Computed values

wurtzite AlN co-doped with Be (16.7% of cation sites) and Hf (16.7% of cation sites) (stress-free, one quasi-random Al32Be8Hf8N48 cell) was studied in r²SCAN (remark: the same calculation in r2SCAN+rVV10 missed its lab check), where its ordinary component of the high-frequency dielectric tensor, E ⊥ c equals 4.86 and its ε∞ parallel to c equals 5.09. rutile-phase TiO2 containing 1 Y in place of Ti and 1 F in place of O per 16 formula units (lowest arrangement found, stress-free, space group Cm, the ideal rutile cell's axes a ≤ b) was studied in LDA (remark: the same calculation in PBEsol on the r2SCAN+rVV10 structure missed its lab check; the rutile cell can't hold a distortion that may lower it), where its ion-clamped dielectric constant in the a direction equals 6.96, its ε∞ (E ∥ b) equals 6.96 and its optical dielectric constant along the c axis equals 8.23. Within r²SCAN, La2Zn5Sn [Cmcm] (r2SCAN structure, axes a < c < b) is found to have a resistivity–mean free path product for transport along a, constant-λ approximation of 18.1 ×10⁻¹⁶ Ω m², a ρ₀λ product along b (constant mean free path approximation) of 45.9 ×10⁻¹⁶ Ω m², a product of bulk resistivity and electron mean free path for current along c, with constant mean free path of 29.8 ×10⁻¹⁶ Ω m² and a ratio λ/⟨σ⟩ of mean free path to direction-averaged conductivity (constant λ) of 27.1 ×10⁻¹⁶ Ω m². Within r²SCAN, the edge-type threading dislocation in indium nitride [P6_3mc] (Burgers vector 1/3⟨11-20⟩, line along [0001], glide plane (1-100), lowest core structure found, dipole array with cores 19 Å apart) (remark: not checked against measurements) is found to have a shortest In–N bond in the dislocation core of 2.09 angstrom, a largest In–N bond distance in the core region of 2.35 angstrom, an In–In bond distance in the core of 2.58 angstrom and a N–N bond distance in the core of 1.44 angstrom. Al(CH3)2Cl adsorbed on the Al-terminated Al3Ta(110) surface was studied in rev-vdW-DF2 (remark: this method missed its lab check on binding energies), where its harmonic-oscillator adsorption free energy at 10 Pa, 200 °C equals -0.13 eV, its harmonic-oscillator adsorption free energy at 10 Pa, 300 °C equals 0.15 eV and its harmonic-oscillator adsorption free energy at 10 Pa, 400 °C equals 0.43 eV. Within PBE0-D3(BJ), the gas-phase reaction [InMe3]2 → 2 InMe3 is found to have a reaction enthalpy for dissociation at 298 K of 32.5 kJ mol⁻¹ and an entropy of reaction at 298 K and 1 bar of 177 J/(mol K). Within r²SCAN+rVV10, TiCl4 adsorbate on a clean TiC(100) substrate (coverage 0.82 per nm², intact) is found to have an adsorbate net charge from Bader analysis of -0.67 e and a work function change upon adsorption of 0.68 eV. Within HSE06-D3//r²SCAN+rVV10, SiH2I2 on the fluorinated β-Ga2O3(010) surface carrying 2.9 terminal and 8.7 bridging F atoms per nm² (coverage 0.73 per nm², reacted: split into SiH2FI (with F from the surface, on Ga) and I (on Ga), 1 I-Si bond opened) (remark: not checked against measurements; the surface is metastable, as it has a lower form; other products may be lower) is found to have a reactive chemisorption energy, gas-phase reference (negative = exothermic) of -2.13 eV. Within rev-vdW-DF2, NH2 adsorbed on Ru(0001) precovered with 1.3 chd per nm² (1.59 nm² cell, chd: 1,3-cyclohexadiene) (remark: this method missed its lab check on clean surfaces; the search may have missed a lower arrangement of the layer) is found to have a formation energy referenced to gas-phase NH3 and H2 of -0.62 eV. gaseous RhO2⁻ (singlet, anion of: rhodium dioxide) was studied in ωB97X-D3(BJ), where its harmonic frequency 1 of 3 (lowest to highest) equals 180 1/cm, its harmonic frequency 2 of 3 (lowest to highest) equals 928 1/cm and its harmonic frequency 3 of 3 (lowest to highest) equals 970 1/cm. The band of the Si-O stretch of OH bonded to Si (mixed with the motion of the slab's own bonds; bend of OH bonded to Si; 6 modes per cell) at the reacting site before the step O-H* + O-MoCl4* → (O)2MoCl3* + HCl (earlier: MoCl5 binds at O-H and loses Cl as HCl) on amorphous SiO2 surface with 4.1 OH groups per nm² (1.5 nm² cell) was studied in GGA-PBEsol (remark: such values missed their lab check in r2SCAN+rVV10; one small patch, and a learned potential made the glass), where its harmonic vibrational frequency (intensity-weighted average) equals 981 1/cm. Within HSE06 + Boltzmann transport with a constant relaxation time, TiAl2 [I4_1/amd] (r2SCAN structure) (remark: the same calculation in r2SCAN missed its lab check on Hall coefficients for a constant mean free path; so anisotropic that a polycrystal's value can lie far from the mean) is found to have a normal Hall coefficient at 295 K (low field along a, negative for n-type conduction) of -0.116 ×10⁻¹⁰ m³/C, a low-field ordinary Hall coeff. (295 K, B ∥ c, n-type negative) of -5.21 ×10⁻¹⁰ m³/C and a low-field ordinary Hall constant at 295 K, averaged over field directions (positive if hole-like) of -1.81 ×10⁻¹⁰ m³/C. Within PBE0-D3(BJ)//ωB97X-D3(BJ), the gas-phase dissociation TeMe(SiH3) → TeMe + SiH3 (remark: not checked against measurements) is found to have a BDE(0 K) of 2.58 eV. outward migration of oxygen at the Al/Sc-terminated (111) surface of Al3Sc (the most weakly bound atom of an adsorbed layer of 10.3 O atoms/nm² (9 per cell), with the others left on the surface, from its most stable site 2.15 to 4.3 Å deep to that up to 2.15 Å deep) was studied in r²SCAN+rVV10 + harmonic transition-state theory on rescaled rev-vdW-DF2 geometries and vibrations (remark: not checked against measurements; the layer reconstructs the surface, and other reconstructions may be lower; a lower minimum on the inner side makes the barrier from there higher), where its log10 of the rate coefficient in 1/s at 200 °C equals 8.9, its log10 of the rate coefficient in 1/s at 300 °C equals 9.6 and its log10 of the rate coefficient in 1/s at 400 °C equals 10.2. W→Ni substitution (W in place of Ni) at the Σ3 (112)[1-10] symmetric tilt GB in CsCl-structure NiAl (substituting on the most compressed Ni site, one solute atom per 0.80 nm²) was studied in r²SCAN (remark: not checked against measurements), where its segregation energy E_seg (zero: solute substituting in bulk NiAl, negative: bound) equals -0.04 eV. The etch step (*O)(*Si)(*SiH)SiH + HCl(g) → (*Si)(*SiH)SiHCl + *OH (HCl breaking the Si-O back bond; O inserted in one of its back bonds) on H/Si(100)-(2×1) with H-Si-Si-H dimers (1.18 nm² cell) was studied in transition-state theory on HSE06-D3(BJ)//r²SCAN+rVV10 with a ωB97M-V cluster correction (remark: r2SCAN+rVV10 missed its lab check on barriers), where its log10 of the reaction rate per free site in s⁻¹ from the gas phase at 1 Torr and 25 °C equals -12.1, its log10 of the reaction rate per free site in s⁻¹ from the gas phase at 1 Torr and 250 °C equals -5.8, its log10 of the reaction rate per free site in s⁻¹ from the gas phase at 1 Torr and 600 °C equals -2.4, its base-10 logarithm of the first-order rate constant in s⁻¹ for reaction of the adsorbed reactant at 25 °C equals -7.0, its base-10 logarithm of the first-order rate constant in s⁻¹ for reaction of the adsorbed reactant at 250 °C equals 1.1 and its base-10 logarithm of the first-order rate constant in s⁻¹ for reaction of the adsorbed reactant at 600 °C equals 5.3. the gas-phase reaction Co(MeCp)(C2H4)2 → Co(MeCp)(C2H4) + C2H4 was studied in CCSD(T)//PBE0-D3(BJ) (remark: a large T1 diagnostic), where its bond dissociation enthalpy at 298 K equals 119.9 kJ mol⁻¹. the gas-phase reaction InCl2(OEt) → InCl2(OH) + C2H4 was studied in r²SCAN-D4//PBE0-D3(BJ) (remark: not checked against measurements), where its ΔH‡_298K for a single step equals 222.0 kJ mol⁻¹. The reaction NH2* + H* → NH3(g) (recombinative desorption) at two neighbouring top atoms (In-NH2 and Ga-H) on otherwise H-covered GaN(0001) (H on three top atoms in four, 1.05 nm² cell) was studied in RPBE//r²SCAN+rVV10 (remark: r2SCAN+rVV10 missed its lab check on barriers; the surface rearranged as it relaxed), where its activation energy Ea equals 1.84 eV, its activation energy of the reverse reaction starting from the adsorbed products equals 1.80 eV and its max(Ej − Ei) over all states i and later states j of the reaction path, including the desorbed state equals 1.84 eV. Within rev-vdW-DF2//r²SCAN+rVV10, the reaction Cu* + Hacac(g) → Cu vacancy holding 1 H + Cu(acac)(g) at a top Cu atom (originally bonded to 1 O) on Cu2O(111) at zero adsorbate coverage (1.24 nm² cell) (remark: r2SCAN+rVV10 missed its lab check on which materials etch; its electronic state is in doubt) is found to have an overall reaction energy per removed atom of 1.53 eV. Within r²SCAN+rVV10, SiF2 adsorbed on hydroxylated monoclinic ZrO2(-111), with 4.5 bridging OH per nm² (coverage 0.75 per nm², intact) (remark: a bond of the surface opens) is found to have an E_def(surface) of 1.45 eV, an adsorbate contribution to the deformation energy of 0.24 eV, an interaction energy between the deformed adsorbate and the deformed surface of -3.96 eV, a nonlocal vdW term of the adsorption energy of -0.23 eV, a ΔZPE of adsorption of 0.07 eV and an ω_max of the adsorbate (harmonic) of 773 1/cm. a single iridium adatom on a bare GaN(10-10) surface was studied in transition-state theory on rev-vdW-DF2 with r²SCAN+rVV10's prefactor (remark: the same calculation in r2SCAN+rVV10 missed its lab check on barriers; assumes that the spin changes freely along the path), where its hopping rate per path in the easiest direction at 25 °C equals 0.026 s⁻¹, its hopping rate per path in the easiest direction at 100 °C equals 19 s⁻¹, its hopping rate per path in the easiest direction at 250 °C equals 34000 s⁻¹ and its hopping rate per path in the easiest direction at 400 °C equals 2.2e+06 s⁻¹. A hydroxyl's O at an O vacancy holding two H (charge +2) in amorphous mixed oxide of indium, gallium and zinc in the atomic proportions 4:2:3 was studied in LAK ΔSCF on r²SCAN geometries (remark: a learned potential made the glass), where its dispersion (1 s.d.) of oxygen 1s core-level shifts among 6 sites equals 0.32 eV. the second transition state in the aqueous cleavage of the Si-O bond of Si(OH)3-OB(OH)2 (a cluster model of borosilicate glass) by H3PO4 (3 further explicit waters, etchant at 1 mol/L, associative path; at this point: Si-O breaks and H transfer) was studied in ωB97M-V/SMD//B3LYP-D4, where its Wiberg index of the scissile Si–O bond to the leaving group equals 0.40, its IAO charge on the central Si atom equals 1.89 e and its leaving-oxygen IAO charge equals -0.76 e. Within LAK on r²SCAN geometries, an O atom (bonded to 2 In and 1 Ga; to 2 In, 1 Ga and 1 Zn without the defect; 3.33 Å from the defect) at an O vacancy holding one H (charge -1; as H on metal; the missing O was bonded to 1 In, 1 Ga and 2 Zn; nearest metals Zn at 1.9 Å, Zn at 1.9 Å, In at 2.5 Å, Ga at 2.9 Å and In at 3.4 Å) in amorphous mixed oxide of indium, gallium and zinc in the atomic proportions 1:1:2 (remark: such values missed their lab check; a learned potential made the glass; it may ionize in a larger cell; metals trap two of the electrons, and in HSE06 such forms are almost never as stable as charge +1; includes a lasting rearrangement of the glass) is found to have a ¹⁷O QCC (C_Q) of 4.10 MHz. The reaction Al(acac)* + F* + Hacac(g) → Al(acac)2* + HF(g) at a top Al atom (originally bonded to 4 F and 2 O) on amorphous form of AlOF (in a rebuilt form of the surface, 1.39 nm² cell) was studied in rev-vdW-DF2//r²SCAN+rVV10 (remark: not checked against measurements; a state may be metastable; one site of one small amorphous model), where its ΔE of ligand uptake equals 0.54 eV. Within r²SCAN + Boltzmann transport, fcc Ir(111) capped with a thin melt-quenched SiO2 layer (layer of 38 atoms per nm², mean of 2 samples, 102 Å² surface cell) (remark: this method missed its lab check; a learned potential made the layer) is found to have a diffusivity of surface scattering, 1 - p (0 if perfectly specular) of 0.837 and an excess resistivity × film thickness per surface, thick-film limit of 4.91 μΩ cm nm. Within scalar-relativistic CCSD(T), an isolated pair of neutral B and F atoms (lowest electronic state found, relative to the separate atoms) (remark: not checked against measurements) is found to have an interatomic potential energy U(r) at r = 0.6 Å of 69.78 eV, an interatomic potential energy U(r) at r = 0.7 Å of 31.68 eV, an interatomic potential energy U(r) at r = 0.8 Å of 11.46 eV, an interatomic potential energy U(r) at r = 0.9 Å of 0.953 eV, an interatomic potential energy U(r) at r = 1 Å of -4.303 eV and an interatomic potential energy U(r) at r = 1.1 Å of -6.721 eV. Within RPBE on rescaled rev-vdW-DF2 geometries, substitutional Sb at the Ir site 2.3 Å below the Al/Ir-terminated IrAl(110) surface (remark: the same calculation in rev-vdW-DF2 missed its lab check on pure metals) is found to have a substitutional incorporation energy (Sb source: gaseous SbH3 minus 3/2 H2, Ir sink: crystalline Ir) of 2.43 eV and a segregation energy E_seg with respect to the same type of site at a depth of 4.4 Å (negative if this site is favoured) of -1.20 eV. gaseous MoH2⁺ (sextet, rearranged, cation of: molybdenum dihydride) was studied in ωB97X-D3(BJ), where its harmonic frequency 1 of 3 (lowest to highest) equals 905 1/cm, its harmonic frequency 2 of 3 (lowest to highest) equals 936 1/cm and its harmonic frequency 3 of 3 (lowest to highest) equals 4017 1/cm. Within r²SCAN+rVV10, ZB GaN:Mg (Mg on 6.25% of cation sites, compensating V_N on 2.08% of N sites) (stress-free, one quasi-random Ga45Mg3N47 cell) (remark: not checked against measurements) is found to have an a lattice parameter of 4.511 angstrom. Within r²SCAN on r²SCAN+rVV10 geometries, a surface Hf atom (bonded to 6 O, and to O of the adsorbate; 1.9 Å below the adsorbate-free surface's top heavy atom) beside reacted SOCl2 (split into ClOS (on Hf and O) and Cl (on Hf)) on hydroxylated m-HfO2(-111) with terminal and bridging OH coverages of 2.3 and 2.3 nm⁻² (coverage 0.76 per nm²) (remark: other products may be lower) is found to have an atoms-in-molecules (AIM) charge on Hf in the ground state of 2.66 e and a QTAIM charge of Hf in the presence of the core hole, including the hole's charge of 2.80 e.